4H-SiC (space group P63mc), Be on Si's site next to vanadium (V, which isn't a vacancy) on Si's site, 4H polytype, charge -2, spin 1/2, on the hexagonal site of Si and the quasi-cubic site of Si, about Cs symmetry, nucleus: V with 4 C at 1.85 to 2.09 Å, part of the defect and with the most spin
functional: PBEsol on HSE06 geometries
remark: transition-metal guests' couplings missed their lab check; the orbital term is left out, and may be large
isotropic part of the ⁵¹V A tensor: -71.3 MHz
⁵¹V anisotropic hyperfine coupling constant b (A∥ = A_iso + 2b): -80.8 MHz